Calculated properties

| formula | space group | case | theory | EA [eV] |
|---|---|---|---|---|
| Sr$_2$P$_4$O$_{12}$·6H$_2$O | P$\bar{1}$ | (001) slab, terminated by H over O, H, H and O, from the bulk band edges | DFT (r2SCAN) | 1.26 |
| Cs$_2$CrO$_4$ | Pnma | (100) slab, terminated by Cs over O, from the bulk band edges | hybrid DFT (HSE06) | 1.82 |
| CuGaTeS | I212121 | (011) surface, ending in S over Ga, from the bulk band edges | hybrid DFT (HSE06) | 4.35 |
| ordered Sr$_{0.5}$Ca$_{0.5}$Te | R$\bar{3}$m | (10$\bar{1}$4) slab, terminated by SrCaTe$_2$ over SrCaTe$_2$, from the bulk band edges | hybrid DFT (HSE06) | 2.58 |
| triclinic C10H15CaNO9P2 | P-1, No. 2 | (001)-oriented surface, H-terminated, with O beneath, from the bulk band edges | r²SCAN+rVV10 | 3.21 |
| rhombohedral SbSiTe3 | R-3 | (0001) surface, terminated by 3 Te over Si, from the bulk band edges | hybrid DFT (HSE06) | 3.92 |
| melilite-type Sr$_2$MnSi$_2$O$_7$ | - | (100) slab, terminated by O over Sr, from the bulk band edges | r²SCAN+U | 2.23 |
| Li$_2$SnSe$_3$ | Cc | (11$\bar{1}$) slab, terminated by half a plane of Se over 2 Li, from the bulk band edges | r²SCAN+rVV10 | 4.07 |